DFT results

When H_{O} in a-TiO2 (avg. over sites) is calculated with HSE06 (remark: this method missed its lab check; a learned potential made the glass), the vertical level above valence band (charge 0 to +1) is 2.60 eV and the vertical level below conduction band (charge 0 to +1) is 1.64 eV.
When Ag_{i} in a-Hf2Si2N2O5 (avg. over sites) is calculated with HSE06 (remark: this method missed its lab check in oxides; a learned potential made the glass), the vertical level above valence band (charge 0 to +1) is 2.07 eV, the vertical level below conduction band (charge 0 to +1) is 2.31 eV, the vertical level above valence band (charge 0 to -1) is 4.18 eV, the vertical level below conduction band (charge 0 to -1) is 0.23 eV, the vertical level above valence band (charge -1 to 0) is 2.20 eV and the vertical level below conduction band (charge -1 to 0) is 2.19 eV.
When holes trapped by the film itself in a-TeO2 (avg. over sites) is calculated with HSE06 (remark: this method missed its lab check; a learned potential made the glass), the vertical level above valence band (charge +2 to +1) is 3.37 eV, the vertical level below conduction band (charge +2 to +1) is 0.57 eV, the vertical level above valence band (charge +1 to 0) is 2.03 eV and the vertical level below conduction band (charge +1 to 0) is 1.89 eV.
When interstitial N in amorphous AlN (mean over sites) is calculated with HSE06 (remark: this method missed its lab check in oxides; a learned potential made the glass; only 2 of 6 sites gave a value), the vertical level above valence band (charge 0 to +1) is 0.02 eV and the vertical level below conduction band (charge 0 to +1) is 3.44 eV.
When Fe_{Si} in a-SiO2 (avg. over sites) is calculated with HSE06 (remark: this method missed its lab check; a learned potential made the glass; HSE06 spreads holes too much in silica), the vertical level above valence band (charge +1 to 0) is 1.86 eV, the vertical level below conduction band (charge +1 to 0) is 5.64 eV, the vertical level above valence band (charge 0 to -1) is 3.86 eV, the vertical level below conduction band (charge 0 to -1) is 3.64 eV, the vertical level above valence band (charge -1 to 0) is 1.25 eV and the vertical level below conduction band (charge -1 to 0) is 6.24 eV.
When Sn on La's site in amorphous La2O3 (mean over sites) is calculated with HSE06 (remark: this method missed its lab check; a learned potential made the glass), the vertical level above valence band (charge 0 to +1) is 1.45 eV, the vertical level below conduction band (charge 0 to +1) is 3.31 eV, the vertical level above valence band (charge 0 to -1) is 3.81 eV, the vertical level below conduction band (charge 0 to -1) is 0.94 eV, the vertical level above valence band (charge -1 to 0) is 0.62 eV and the vertical level below conduction band (charge -1 to 0) is 4.14 eV.
We ran HSE06 on C on O's site in amorphous InGaZnO4 (mean over sites) (remark: this method missed its lab check; a learned potential made the glass) and found that its vertical level above valence band (charge +1 to +2) is 0.96 eV, its vertical level below conduction band (charge +1 to +2) is 1.72 eV, its vertical level above valence band (charge 0 to +1) is 1.27 eV, its vertical level below conduction band (charge 0 to +1) is 1.41 eV, its vertical level above valence band (charge -1 to 0) is 1.03 eV and its vertical level below conduction band (charge -1 to 0) is 1.65 eV.
We ran HSE06 on C on O's site in amorphous Sc2O3 (mean over sites) (remark: this method missed its lab check; a learned potential made the glass; only 3 of 6 sites gave a value) and found that its vertical level above valence band (charge +2 to +1) is 4.21 eV and its vertical level below conduction band (charge +2 to +1) is 1.29 eV.
When Ge_{Zr} in a-ZrO2 (avg. over sites) is calculated with HSE06 (remark: this method missed its lab check; a learned potential made the glass), the vertical level above valence band (charge -1 to 0) is 1.71 eV, the vertical level below conduction band (charge -1 to 0) is 3.49 eV, the vertical level above valence band (charge -1 to -2) is 4.35 eV, the vertical level below conduction band (charge -1 to -2) is 0.86 eV, the vertical level above valence band (charge -2 to -1) is 1.37 eV and the vertical level below conduction band (charge -2 to -1) is 3.83 eV.
We ran HSE06 on Nb on Si's site in amorphous HfSiO4 (mean over sites) (remark: this method missed its lab check; a learned potential made the glass; only 3 of 6 sites gave a value; often inside a band) and found that its vertical level above valence band (charge 0 to -1) is 6.20 eV and its vertical level below conduction band (charge 0 to -1) is -0.26 eV.
When Ir on Si's site in amorphous Si2N2O (mean over sites) is calculated with HSE06 (remark: this method missed its lab check in oxides; a learned potential made the glass), the vertical level above valence band (charge -1 to -2) is 4.34 eV, the vertical level below conduction band (charge -1 to -2) is 0.35 eV, the vertical level above valence band (charge -2 to -1) is 2.13 eV and the vertical level below conduction band (charge -2 to -1) is 2.56 eV.
When V_{O} in a-La2Si2O7 (avg. over sites) is calculated with HSE06 (remark: this method missed its lab check; a learned potential made the glass; only 2 of 6 sites gave a value), the vertical level above valence band (charge -1 to -2) is 6.39 eV and the vertical level below conduction band (charge -1 to -2) is -0.37 eV.
When Ag_{Hf} in a-HfO2 (avg. over sites) is calculated with HSE06 (remark: this method missed its lab check; a learned potential made the glass), the vertical level above valence band (charge 0 to -1) is 2.93 eV, the vertical level below conduction band (charge 0 to -1) is 2.69 eV, the vertical level above valence band (charge -1 to -2) is 3.05 eV, the vertical level below conduction band (charge -1 to -2) is 2.57 eV, the vertical level above valence band (charge -2 to -1) is 0.71 eV and the vertical level below conduction band (charge -2 to -1) is 4.91 eV.
When P_{O} in a-GeO2 (avg. over sites) is calculated with HSE06 (remark: this method missed its lab check; a learned potential made the glass; only 2 of 6 sites gave a value), the vertical level above valence band (charge +1 to 0) is 5.12 eV and the vertical level below conduction band (charge +1 to 0) is 0.16 eV.
We ran HSE06 on In_{Hf} in a-Al2HfO5 (avg. over sites) (remark: this method missed its lab check; a learned potential made the glass; often inside a band) and found that its vertical level above valence band (charge -2 to -3) is 5.81 eV and its vertical level below conduction band (charge -2 to -3) is -0.08 eV.
When Nb_{Zr} in a-ZrSiO4 (avg. over sites) is calculated with HSE06 (remark: this method missed its lab check; a learned potential made the glass), the vertical level above valence band (charge +1 to 0) is 4.95 eV, the vertical level below conduction band (charge +1 to 0) is 0.62 eV, the vertical level above valence band (charge 0 to +1) is 2.36 eV, the vertical level below conduction band (charge 0 to +1) is 3.21 eV, the vertical level above valence band (charge -1 to 0) is 3.29 eV and the vertical level below conduction band (charge -1 to 0) is 2.28 eV.